Calculated properties

aluminum nitride (AlN), B–Si defect pair ($\mathrm{B_{Al}}$–$\mathrm{Si_{Al}}$), global-minimum configuration found for each charge state by r2SCAN (remark: not checked against measurements) → V$_{rel}$ (q = 0) -7.5 Å^3, biaxial strain coefficient of the formation energy, (001) plane, tensile strain positive, charge state q = 0 129 meV/%, dE_f/dε for uniaxial stress ∥ [100] (ε > 0 in tension, q = 0, min. over orientations) -7 meV/%, dE_f/dε for uniaxial stress ∥ [100] (ε > 0 in tension, q = 0, max. over orientations) 124 meV/%